Task: estimate the PBE result for V2Co9Ni3As7 (space group #174).
Answer: largest spin moment on one atom 2.080 μB